{"compound": "CaAs2O6", "space_group": "P-31m, No. 162", "system": "temperature: 300", "method": "DFT-HSE06", "c-axis lattice thermal conductivity at 300 K from the Boltzmann transport equation with HSE06 [W/(m·K)]": 7.52}
{"compound": "KNi2CoO6(001) surface", "space_group": "C2/m, No. 12", "system": "no spin", "method": "r²SCAN+U", "E_surf [J m⁻²]": 0.43}
{"compound": "SrCaN4", "space_group": "P4/mmm", "method": "DFT-r2SCAN", "rms Fermi velocity [10⁵ m/s]": 2.28, "ħω_p,a [eV]": 0.52, "b-axis plasma energy ħω_p [eV]": 0.52, "ħω_p,c [eV]": 1.03}
{"compound": "Nb2Ni(113) surface", "space_group": "Fmmm, No. 69", "system": "no spin", "method": "DFT-r2SCAN", "E_surf [J m⁻²]": 2.34}
{"compound": "LaSeS(112) surface", "space_group": "P2_1/c, No. 14", "method": "DFT-r2SCAN", "E_surf [J m⁻²]": 0.60}
{"compound": "Nb6Si5", "space_group": "Ibam, No. 72", "method": "G0W0@r²SCAN", "τe at 2 eV (G₀W₀) [fs]": 6.7, "G0W0 electron inelastic scattering length at 2 eV [nm]": 1.6, "G0W0 electron inelastic scattering length at 5 eV [nm]": 0.5, "G0W0 hole lifetime at 2 eV [fs]": 9.6, "hole λ_inel (2 eV, G₀W₀) [nm]": 1.7}
{"compound": "Y3ZrO6", "space_group": "R-3, No. 148", "method": "DFT-HSE06", "computed band gap [eV]": 0.43}
{"compound": "Fe2OsTe6", "space_group": "P-31m, No. 162", "method": "DFT-r2SCAN", "volume per atom [Å³/atom]": 22.0}
{"compound": "Ca2CoVO6", "space_group": "P2_1/c, No. 14", "method": "r²SCAN+U", "ΔHf [eV/atom]": -2.52}
{"compound": "BeIn2Te4", "space_group": "I-4", "method": "DFT-r2SCAN", "ΔHf [eV/atom]": -0.46}
{"compound": "Ge3Te2Se", "space_group": "P3m1, No. 156", "method": "r²SCAN+rVV10", "volume per atom [Å³/atom]": 25.7}
{"compound": "V2SiO5", "space_group": "Fddd, No. 70", "method": "r²SCAN+U", "volume per atom [Å³/atom]": 11.2}
{"compound": "Pd4AuO5", "space_group": "P4_2/m, No. 84", "method": "DFT-r2SCAN", "modulus of rigidity (G) [GPa]": 30, "E [GPa]": 84}
{"compound": "GaTaN2", "space_group": "P6_3/mmc, No. 194", "method": "DFT-HSE06", "volume per atom [Å³/atom]": 9.9}
{"compound": "InSb-I", "method": "r²SCAN+rVV10", "total magnetic moment per atom [Bohr magnetons per atom]": 0.00}
{"compound": "Y3SiSe2", "space_group": "I4/mmm, No. 139", "method": "DFT-PBEsol", "mass per unit volume [g/cc]": 5.34, "formation energy with respect to competing phases [meV per atom]": 32, "total DOS at the Fermi energy [per eV per atom]": 0.37}
{"compound": "Ce2CdN2Se2", "space_group": "P4_2/nmc, No. 137", "method": "DFT-r2SCAN", "modulus of rigidity (G) [GPa]": 37, "E [GPa]": 96}
{"compound": "AlGe2Si2As", "space_group": "Pmn2_1, No. 31", "system": "temperature: 300", "method": "r²SCAN+rVV10", "c-axis lattice thermal conductivity at 300 K from the Boltzmann transport equation with r2SCAN [W/(m·K)]": 70.21, "ΔκL/κL from natural to isotopically pure composition (r2SCAN+vdW, 300 K) [%]": 19.0}
{"compound": "CaSm2Se4", "space_group": "I-42d", "system": "(100) surface", "method": "DFT-r2SCAN", "E_surf [J m⁻²]": 0.67}
{"compound": "FeThTe", "space_group": "F-43m, No. 216", "method": "DFT-r2SCAN", "largest local moment [μ_B]": 0.75, "μ0M [T]": 0.00, "magnetic energy difference ΔE = E_other − EFM (lowest-energy other order) [meV per magnetic atom]": -3}
{"compound": "Ta3Tc", "space_group": "P4/nmm, No. 129", "system": "spin-orbit: if heavy", "method": "the bands' velocities (r²SCAN, with PBEsol's spin-orbit correction)", "r2SCAN plasma energy including any spin-orbit correction [eV]": 5.91}
{"compound": "Cu3Al(112) surface", "space_group": "I4/mmm, No. 139", "method": "DFT-PBEsol", "work function φ [eV]": 4.89}
{"compound": "Mn2Fe3Ni3", "space_group": "P4/mmm, No. 123", "method": "DFT-r2SCAN", "mass per unit volume [g/cc]": 7.83, "formation energy with respect to competing phases [meV per atom]": 20, "crystal binding energy relative to isolated atoms [eV/atom]": 4.46, "total DOS at the Fermi energy [per eV per atom]": 0.61}
{"compound": "ordered Hf0.5Ti0.5B2", "space_group": "P6/mmm, No. 191", "method": "DFT-r2SCAN", "r2SCAN square-wire resistivity ρ (w = 8 nm, T = 300 K) [μΩ·cm]": 25.9}
{"compound": "IrIn3", "space_group": "P4_2/mnm, No. 136", "method": "r²SCAN+rVV10", "mass per unit volume [g/cc]": 10.05, "formation energy with respect to competing phases [meV per atom]": 17, "crystal binding energy relative to isolated atoms [eV/atom]": 4.13, "total DOS at the Fermi energy [per eV per atom]": 0.18}
{"compound": "NaBa2SrTi2Ta2O12", "space_group": "P-4m2, No. 115", "system": "start: PBEsol", "method": "G0W0@PBEsol", "G0W0 quasiparticle weight at the Fermi level (PBEsol starting point)": 0.57, "G0W0 band narrowing at the Fermi level (PBEsol starting point) [%]": 4, "G0W0 occupied bandwidth (PBEsol starting point) [eV]": 0.35}
{"compound": "Pd2S", "space_group": "P4/mmm", "method": "DFT-r2SCAN", "volume per atom [Å³/atom]": 16.2}
{"compound": "ordered TiGe0.75Si0.25O4(110) surface", "space_group": "P-42m, No. 111", "method": "DFT-r2SCAN", "E_surf [J m⁻²]": 1.10}
{"compound": "Ti2AlGe3", "space_group": "Amm2, No. 38", "system": "spin-orbit: if heavy", "method": "phonons alone in r²SCAN, at 300 K", "resistivity due to phonon scattering at 300 K, calculated with the r2SCAN functional and any correction for spin-orbit interaction [μΩ·cm]": 23.28, "electron mean free path λ at 300 K (r2SCAN, with any SOC correction) [nm]": 11.0}
{"compound": "alpha-V2O5", "space_group": "Pmmn", "method": "r²SCAN+U+rVV10", "mass per unit volume [g/cc]": 3.49, "formation energy with respect to competing phases [meV per atom]": 5, "experimental value": "density 3358 kg/m³"}
{"compound": "ordered PtSe1.5S0.5", "space_group": "P-3m1, No. 164", "method": "r²SCAN+rVV10", "total magnetic moment per atom [Bohr magnetons per atom]": 0.00}
{"compound": "Ca2CdTe3", "space_group": "P-3m1, No. 164", "method": "DFT-r2SCAN", "volume per atom [Å³/atom]": 31.1}